compound & case & method & remark & isotropic ¹⁷⁷Hf hyperfine coupling a [MHz] & axial ¹⁷⁷Hf hyperfine coupling b (A∥ = a + 2b) [MHz] \\
\hline
ferroelectric orthorhombic HfO$_2$ & defect pair of a carbon-for-oxygen substitution and an yttrium-for-hafnium substitution, charge 0, spin 1/2, on the O site with 4 Hf at a mean 2.18 Å, about C1 symmetry, nucleus: Hf with 7 O at 1.99 to 2.26 Å, 4.54 Å from the atom with the most spin & r2SCAN on HSE06 geometries & the electron may be partly the host's own; the isotropic part lacks core polarization & 10.6 & 0.90 \\